An O atom (bonded to 2 In and 2 Ga; 3.05 Å from the defect) at interstitial H (charge -1; as H on metal; nearest metals In at 1.7 Å, Ga at 3.1 Å, Ga at 3.5 Å, Zn at 3.7 Å and Ga at 3.7 Å) in a-InGaZnO4 at a low density of 5.24 g/cm³ was studied in LAK on r²SCAN geometries (remark: such values missed their lab check; a learned potential made the glass; usually not the lowest form at this charge), where its C_Q (e²qQ/h) of ¹⁷O equals -2.35 MHz.